Simulation summary

When CaHg2 [P6/mmm] (elements: metals) is calculated with DFT (r2SCAN), the lowest energy change on exchanging the positions of two dissimilar atoms is 1.65 eV.
We ran DFT (r2SCAN) on Y₂MnIr₅B₂ [No. 127] (elements: metals) and found that its lowest energy change on exchanging the positions of two dissimilar atoms is 1.63 eV.
We ran DFT (r2SCAN) on Hf₅Si₃ [No. 140] and found that its lowest energy change on exchanging the positions of two dissimilar atoms is 3.35 eV.
We ran DFT (r2SCAN) on SrCuSb [No. 194] (elements: metals) (remark: another defect is cheaper) and found that its lowest energy change on exchanging the positions of two dissimilar atoms is 2.79 eV.